Calculated properties

Within ωB97M-V/SMD//B3LYP-D4, the fourth transition state in the aqueous cleavage of the Si-N bond of Si(NH2)2F-NH2 (a cluster model of silicon nitride) by H3PO4 (3 further explicit waters, etchant at 1 mol/L, associative path; at this point: H transfer) is found to have a Wiberg bond index of the Si–N bond to the leaving group of 0.49, an IAO atomic charge at the Si centre of 1.81 e and an IAO charge on the leaving N of -0.77 e.

the second transition state in the aqueous cleavage of the Si-N bond of Si(OH)3-NH2 (a cluster model of silicon nitride) by HF2⁻ with NH4⁺ (3 further explicit waters, etchant at 1 mol/L, its parts already together, associative path; at this point: Si-N breaks) was studied in ωB97M-V/SMD//B3LYP-D4, where its Wiberg bond index of the Si–N bond to the leaving group equals 0.12, its IAO atomic charge at the Si centre equals 1.96 e and its IAO charge on the leaving N equals -0.84 e.

Within ωB97M-V/SMD//B3LYP-D4, the second transition state in the aqueous cleavage of the Si-N bond of Si(NH2)3-NH2 (a cluster model of silicon nitride) by NH2O⁻ (3 further explicit waters, etchant at 1 mol/L, associative path; at this point: H transfer) is found to have a Wiberg bond index of the Si–N bond to the leaving group of 0.51, an IAO atomic charge at the Si centre of 1.70 e and an IAO charge on the leaving N of -0.90 e.

Within ωB97M-V/SMD//B3LYP-D4, the second transition state in the aqueous cleavage of the Si-N bond of Si(NHSiH3)2(OH)-NHSiH3 (a cluster model of silicon nitride) by water (helped by H2SO4) (3 further explicit waters, etchant at 1 mol/L, its parts already together, associative path; at this point: H transfer) is found to have a Wiberg bond index of the Si–N bond to the leaving group of 0.44, an IAO atomic charge at the Si centre of 1.75 e and an IAO charge on the leaving N of -0.93 e.

Within ωB97M-V/SMD//B3LYP-D4, the second intermediate in the aqueous cleavage of the Si-N bond of SiF3-NHSiH3 (a cluster model of silicon nitride) by H2PO4⁻ (3 further explicit waters, etchant at 1 mol/L, associative path; at this point: adduct) is found to have a Wiberg bond index of the Si–N bond to the leaving group of 0.46, an IAO atomic charge at the Si centre of 2.01 e, an IAO charge on the leaving N of -0.96 e and a Wiberg bond index (WBI) for the new Si-O bond of 0.67.

the first transition state in the aqueous cleavage of the Si-N bond of Si(OH)3-NHSiH3 (a cluster model of silicon nitride) by acetic acid (3 further explicit waters, etchant at 1 mol/L, associative path; at this point: Si-O forms) was studied in ωB97M-V/SMD//B3LYP-D4, where its Wiberg bond index of the Si–N bond to the leaving group equals 0.57, its IAO atomic charge at the Si centre equals 1.89 e, its IAO charge on the leaving N equals -0.96 e and its Si-O WBO (bond being formed) equals 0.06.

the fifth intermediate in the aqueous cleavage of the Si-N bond of SiH(NH2)2-NHSiH3 (a cluster model of hydrogen-rich nitride or polysilazane) by acid hydrolysis with H3O⁺ (3 further explicit waters, etchant at 1 mol/L, associative path; at this point: adduct) was studied in ωB97M-V/SMD//B3LYP-D4, where its Wiberg bond index of the Si–N bond to the leaving group equals 0.42, its IAO atomic charge at the Si centre equals 1.53 e and its IAO charge on the leaving N equals -0.94 e.

the second intermediate in the aqueous cleavage of the Si-N bond of Si(OH)2-NH in the ring Si(OH)2NH(SiH2NH)3 (a cluster model of silicon nitride) by OH⁻ (3 further explicit waters, etchant at 1 mol/L, associative path; at this point: adduct) was studied in ωB97M-V/SMD//B3LYP-D4, where its Wiberg bond index of the Si–N bond to the leaving group equals 0.36, its IAO atomic charge at the Si centre equals 1.80 e and its IAO charge on the leaving N equals -0.96 e.